compound; system; method; remark; result
non-crystalline In-Ga oxide of metal composition In:Ga = 1:5; "Ga atom (bonded to 5 O; 3.24 Å from the defect) at interstitial H (charge -1; as H on metal; nearest metals Ga at 1.6 Å, Ga at 2.6 Å, Ga at 3.1 Å, Ga at 3.2 Å and Ga at 3.3 Å)"; HSE06 on r2SCAN geometries; "such values missed their lab check; a learned potential made the glass; usually not the lowest form at this charge"; ⁷¹Ga C_Q 25.5 MHz
N_O in amorphous Ga-Zn oxide (Ga:Zn = 1:5); charge 0, with N bonded to Ga at 1.86 Å, Zn at 1.93 Å, Zn at 2.02 Å, Zn at 2.08 Å; DFT (r2SCAN); a learned potential made the glass; Bader charge on that N atom -1.25 e
gaseous GeCl(NMe2)2⁺; cation of: chlorobis(dimethylamido)germanium; ωB97M-V//ωB97X-D3(BJ); -; multiplicity of the electronic ground state 1
180° domain wall on the (21-30) plane in wurtzite LiI; IDB*, kink density 1 per 2.5 cells, wall displacement via kink migration, ε_xx = ε_yy = -3% with z along the polar axis; HSE06 on r2SCAN+rVV10 geometries; "not checked against measurements; small changes of the gap are unreliable"; "theoretical E_g (of a single domain, on the supercell's k-mesh) 5.39 eV; theoretical E_g (with the walls, on the supercell's k-mesh) 5.39 eV; E_VBM − E_VBM(single domain) 0.01 eV; CBM shift with respect to the single domain 0.01 eV"
amorphous In-Ga-Zn-O (In:Ga:Zn = 1:1:2); "O atom (bonded to 2 Ga and 1 Zn; 2.60 Å from the defect) at interstitial H (charge -1; as H on metal; nearest metals Zn at 1.8 Å, In at 1.9 Å, Zn at 2.9 Å, Ga at 3.0 Å and Zn at 3.2 Å)"; LAK on r2SCAN geometries; "such values missed their lab check; a learned potential made the glass; usually not the lowest form at this charge"; electric quadrupole coupling constant C_Q of the O-17 nucleus 5.12 MHz
uncovered (110) face of tungsten; "surface W atom (bonded to H and 10 W, and to N and C of the adsorbate; 0.2 Å above the adsorbate-free surface's top heavy atom; one of 2 alike) beside reacted Ti(NMe2)4 (split into C8H23N4Ti (on W) and H (on W)), adsorbed at an areal density of 0.88/nm²"; PBEsol ΔSCF on r2SCAN+rVV10 geometries; "its lab check passed, but had no case like this; other products may be lower"; "W 4f7/2 binding energy (referenced to the Fermi level, calibrated to one measured line) 31.51 eV; ΔBE(W 4f7/2) vs. the substrate peak 0.12 eV"
[CrO2(OH)2](aq); tetrahedral, spin multiplicity 1; B3LYP-D4/C-PCM with 12 explicit outer waters; a species often fell apart among outer waters; "mean Cr=O distance 1.574 Å; average Cr–OH bond length 1.727 Å; average number of H-bonds donated to outer-shell waters 2; mean number of H-bonds accepted by the solute from the outer waters 3"
Si (elemental silicon); point defect Fe_{i}, neutral charge state, spin moment 2 μ_B, defect density 1×10²⁰ cm⁻³; r2SCAN + T-matrix and Boltzmann transport; "this method missed its lab check; leaves out scattering by the defect's spin or reorientation"; "mean phonon-defect scattering rate at 1 THz (force-constant perturbation only) 0.00085 ns⁻¹; mean phonon-defect scattering rate at 1.5 THz (force-constant perturbation only) 0.0076 ns⁻¹; mean phonon-defect scattering rate at 2 THz (force-constant perturbation only) 0.044 ns⁻¹; mean phonon-defect scattering rate at 3 THz (force-constant perturbation only) 1.2 ns⁻¹; mean phonon-defect scattering rate at 4 THz (force-constant perturbation only) 16 ns⁻¹; mean phonon-defect scattering rate at 6 THz (force-constant perturbation only) 34 ns⁻¹"
delta-tungsten monocarbide; (10-11) single crystal, in-plane transport perpendicular to [-12-10], fully diffuse surface scattering (p = 0); r2SCAN + a Boltzmann size-effect model; "not checked against measurements; its bulk resistivity comes from a calculation that missed its lab check"; "295 K resistivity of a 5 nm-thick film 49.5 μΩ·cm; 295 K resistivity of a 10 nm-thick film 32.3 μΩ·cm; 295 K resistivity of a 20 nm-thick film 22.7 μΩ·cm"
Sc-doped wurtzite GaN with Sc on 41.7% of cation sites; σ = 0, monodomain, single SQS configuration, Ga28Sc20N48; r2SCAN+rVV10; this method missed its lab check; "piezoelectric charge coefficient (d33) 19.5 pm/V; piezoelectric charge coefficient (d31) -7.4 pm/V; piezoelectric charge coefficient (d15) -3.1 pm/V; clamped-film piezoelectric coefficient d33,f along c 9.93 pm/V"
exchange reaction B(CH3)3(g) + AlCl3(g) → BCl(CH3)2(g) + Al(CH3)Cl2(g); -; transition-state theory with Eckart tunneling on CCSD(T)//ωB97X-D3(BJ); not checked against measurements; "common logarithm of the high-pressure limiting rate coefficient in cm³ molecule⁻¹ s⁻¹ at 100 °C -19.4; common logarithm of the high-pressure limiting rate coefficient in cm³ molecule⁻¹ s⁻¹ at 200 °C -18.4; common logarithm of the high-pressure limiting rate coefficient in cm³ molecule⁻¹ s⁻¹ at 300 °C -17.6; common logarithm of the high-pressure limiting rate coefficient in cm³ molecule⁻¹ s⁻¹ at 400 °C -17.1"
elementary step CH3NCH* + * → CH3N* + CH* on Si-terminated Mo3Si(110); -; r2SCAN+rVV10//rev-vdW-DF2; not checked against measurements; ΔE of reaction with adsorbates at infinite separation -0.17 eV